Q: What does DFT-PBEsol give for Ga4Al2Sb2PN3 (Pm) (+2.4% uniaxial strain along [001])?
A: The lattice constant a is 6.931 Å, the lattice constant b is 3.324 Å, the lattice constant c is 9.592 Å, the density is 4.890 g/cm³, the mean distance to the nearest neighbour is 2.091 Å and the shortest distance from Sb to its first shell of neighbours is 2.554 Å.

Q: What does SevenNet-l3i5 (machine-learned potential) give for ordered Zn2Ge0.5Si0.5O4 (I-4, tetragonal) (shear strain of +1.2% between the [001] and [100] directions)?
A: The energy relative to the unstrained cell is 0.331 meV/atom and the shear stress is 0.725 GPa.